DFT results

lithium strontium silver phosphide (LiSr2AgP2) [P-6m2], on the lattice of LiBa2AgP2; GGA-PBEsol; bulk modulus: 33 GPa
intermetallic Ca2In [Cmcm], at 4.5 GPa; r²SCAN (remark: doubtful: the cell's symmetry or starting geometry may have kept it from a lower structure); density of states within about 0.2 eV of the Fermi level: 0.616 states/eV per atom
intermetallic UNi4Zn [F-43m], +0.8% biaxial strain in the (001) plane; r2SCAN+SOC; density of states within about 0.2 eV of the Fermi level: 1.225 states/eV per atom; energy relative to the unstrained cell: 1.242 meV/atom; mean in-plane stress, positive in tension: 1.817 GPa
nickel silicide (Ni11Si5) [Pm-3m]; LDA (remark: doubtful: it includes the strain energy of another functional's geometry); formation energy: -0.48 eV/atom
Be2ZnSSe2 [Cmc21]; HSE06; theoretical smallest direct gap: 4.433 eV
ZnBi2O6 [Pnnm]; r²SCAN (remark: doubtful: two programs disagree under PBEsol); onset of strong absorption (10 per μm): 1.611 eV; refractive index at 589 nm: 2.629
lead scandium bismuth oxide (Pb2ScBiO6) [R-3], +1.5% uniaxial strain along [0001], other dimensions held; HSE06; theoretical band gap: 2.77 eV
intermetallic La2RhPt3Sn4 [P-4m2], at 2 GPa; LAK; density of states within about 0.2 eV of the Fermi level: 0.544 states/eV per atom